Simulation summary

With PET-OMat-S (machine-learned potential), we obtain for rhombohedral MgRhZn$_{2}$O$_{6}$ (R3) (pressurized to 5 GPa) an atomic volume of 10.4 Å³/atom.